Simulation summary

At the r2SCAN with HSE06 band edges level, Nb on Ti's site in Ca2Ti3O8 (space group C2/m) (site 4h at 0 0.27 0.5, in the growth that favours it most) (remark: further charges may be stable) shows an E_form (E_F at midgap) of -1.29 eV.